DFT results

Calculations on the reaction Co(CH3CH(CH3)NC(CH2)NCH(CH3)CH3)* → Co* + CH3CH(CH3)NC(CH2)NCH(CH3)CH3* on Co/Si-terminated CoSi2(110) with harmonic transition-state theory on r²SCAN+rVV10//rev-vdW-DF2 (remark: the same calculation in rev-vdW-DF2 missed its lab check on barriers; the saddle has no imaginary mode on a rigid slab; the barrier may be too low, as DFT didn't follow the whole path) yield a log10 of the forward rate constant in s⁻¹ (200 °C) of 2.3, a log10 of the forward rate constant in s⁻¹ (300 °C) of 4.3, a log10 of the forward rate constant in s⁻¹ (400 °C) of 5.6 and a log10 of the backward rate constant in s⁻¹ (300 °C, per site at unit coverages) of -1.0.

With harmonic transition-state theory on optB88-vdW//rev-vdW-DF2, we obtain for the reaction SiH4* → SiH3* + H* on Mo(110) precovered with 2.3 (Cp) per nm² (1.75 nm² cell) (remark: the same calculation in rev-vdW-DF2 missed its lab check on clean surfaces' barriers; an adsorbed state may be short-lived; it may split as it lands) a log10 of the forward rate constant in s⁻¹ (200 °C) of 12.9, a log10 of the forward rate constant in s⁻¹ (300 °C) of 12.9 and a log10 of the forward rate constant in s⁻¹ (400 °C) of 12.9.

With harmonic transition-state theory on rev-vdW-DF2, we obtain for the reaction Ru(EtCp)(dmpd)* → Ru(EtCp)* + dmpd* on Ru(0001) precovered with 7.5 CO per nm² (1.59 nm² cell, dmpd: 2,4-dimethylpentadienyl) (remark: this method missed its lab check on clean surfaces' barriers; the barrier may be too high, as the path starts above the reactants' lowest state; DFT didn't follow the whole path; may be too fast, as any rise to the separated fragments isn't counted) a log10 of the forward rate constant in s⁻¹ (200 °C) of -4.7, a log10 of the forward rate constant in s⁻¹ (300 °C) of -1.8 and a log10 of the forward rate constant in s⁻¹ (400 °C) of 0.3.

Calculations on the reaction Ir(cod)(Cp)* → Ir(Cp)* + cod* on Ir(100) (cod: 1,5-cyclooctadiene) with harmonic transition-state theory on r²SCAN+rVV10//rev-vdW-DF2 (remark: the same calculation in rev-vdW-DF2 missed its lab check on barriers; only an estimate, as no saddle converged) yield a log10 of the forward rate constant in s⁻¹ (200 °C) of -20.6, a log10 of the forward rate constant in s⁻¹ (300 °C) of -14.8, a log10 of the forward rate constant in s⁻¹ (400 °C) of -10.7, a log10 of the backward rate constant in s⁻¹ (300 °C, per site at unit coverages) of -46.5 and a log10 of the reaction probability per collision from the gas (300 °C) of -13.2.

With harmonic transition-state theory on optB88-vdW//rev-vdW-DF2, we obtain for the splitting of H2* into 2 H* on NiAl(110) terminated by both Al and Ni, with I precoverage of 7.5 per nm² (surface cell area 0.94 nm²) (remark: the same calculation in rev-vdW-DF2 missed its lab check on clean surfaces' barriers; getting through the layer probably has a higher barrier) a log10 of the forward rate constant in s⁻¹ (200 °C) of 3.7, a log10 of the forward rate constant in s⁻¹ (300 °C) of 4.8, a log10 of the forward rate constant in s⁻¹ (400 °C) of 5.5, a log10 of the backward rate constant in s⁻¹ (300 °C, per site at unit coverages) of 9.5 and a log10 of the reaction probability per collision from the gas (300 °C, if the layer doesn't block it) of -7.0.

With harmonic transition-state theory on rev-vdW-DF2, we obtain for CHCCH(a) → CHC(a) + CH(a) on the rhodium (100) surface (remark: this method missed its lab check on barriers) a log10 of the forward rate constant in s⁻¹ (200 °C) of 4.3, a log10 of the forward rate constant in s⁻¹ (300 °C) of 5.8, a log10 of the forward rate constant in s⁻¹ (400 °C) of 6.9 and a log10 of the backward rate constant in s⁻¹ (300 °C, per site at unit coverages) of -1.3.

With harmonic transition-state theory on optB88-vdW//rev-vdW-DF2, we obtain for the reaction Ru(tmm)(CO)* → Ru(CO)* + tmm* on Al/Ru-terminated RuAl(110) (tmm: trimethylenemethane) (remark: the same calculation in rev-vdW-DF2 missed its lab check on barriers; no saddle, and the path may rise further) a log10 of the forward rate constant in s⁻¹ (200 °C) of 5.2, a log10 of the forward rate constant in s⁻¹ (300 °C) of 6.6, a log10 of the forward rate constant in s⁻¹ (400 °C) of 7.6 and a log10 of the backward rate constant in s⁻¹ (300 °C, per site at unit coverages) of 13.1.

With harmonic transition-state theory on rev-vdW-DF2, we obtain for the surface step Zr(CH3C(CH2)CH3)Cl3* → ZrCl3* + CH3C(CH2)CH3* on ZrAl3(110) (D023 structure, Al-terminated) (remark: this method missed its lab check on barriers) a log10 of the forward rate constant in s⁻¹ (200 °C) of 0.9, a log10 of the forward rate constant in s⁻¹ (300 °C) of 3.1, a log10 of the forward rate constant in s⁻¹ (400 °C) of 4.7 and a log10 of the backward rate constant in s⁻¹ (300 °C, per site at unit coverages) of 6.4.

With harmonic transition-state theory on r²SCAN+rVV10//rev-vdW-DF2, we obtain for the reaction SiH3Cl* → SiH2Cl* + H* on Ru/Si-terminated CsCl-type RuSi(110) with 2.1 trimethylenemethane (tmm) per nm² preadsorbed (0.97 nm² cell, tmm: trimethylenemethane) (remark: the same calculation in rev-vdW-DF2 missed its lab check on clean surfaces' barriers; it may split as it lands) a log10 of the forward rate constant in s⁻¹ (200 °C) of 9.6, a log10 of the forward rate constant in s⁻¹ (300 °C) of 10.3 and a log10 of the forward rate constant in s⁻¹ (400 °C) of 10.7.

With harmonic transition-state theory on rev-vdW-DF2, we obtain for the reaction MoH2Cp2* → MoHCp2* + H* on Si-terminated tetragonal MoSi2(112) precovered with 3.0 (Cp) per nm² (1.65 nm² cell) (remark: this method missed its lab check on clean surfaces' barriers; the search may have missed a lower arrangement of the layer; may be too fast, as any rise to the separated fragments isn't counted) a log10 of the forward rate constant in s⁻¹ (200 °C) of 6.0, a log10 of the forward rate constant in s⁻¹ (300 °C) of 7.2 and a log10 of the forward rate constant in s⁻¹ (400 °C) of 8.1.

With harmonic transition-state theory on rev-vdW-DF2, we obtain for the reaction CuCl* → Cu* + Cl* on Al/Cu-terminated θ-CuAl2(101) (remark: this method missed its lab check on barriers; it probably has a faster way to split) a log10 of the forward rate constant in s⁻¹ (200 °C) of 11.7, a log10 of the forward rate constant in s⁻¹ (300 °C) of 11.8, a log10 of the forward rate constant in s⁻¹ (400 °C) of 11.9, a log10 of the backward rate constant in s⁻¹ (300 °C, per site at unit coverages) of 10.4 and a log10 of the reaction probability per collision from the gas (300 °C) of 0.0.

Calculations on the reaction Ni(acac)2* → Ni(CH3C(O)CHC(CH2)O)(acac)* + H* on Al-terminated Ni2Al3(10-11) (acac: acetylacetonate) with harmonic transition-state theory on r²SCAN+rVV10//rev-vdW-DF2 (remark: the same calculation in rev-vdW-DF2 missed its lab check on barriers) yield a log10 of the forward rate constant in s⁻¹ (200 °C) of 3.5, a log10 of the forward rate constant in s⁻¹ (300 °C) of 5.0, a log10 of the forward rate constant in s⁻¹ (400 °C) of 6.1, a log10 of the backward rate constant in s⁻¹ (300 °C, per site at unit coverages) of 2.8 and a log10 of the reaction probability per collision from the gas (300 °C) of 0.0.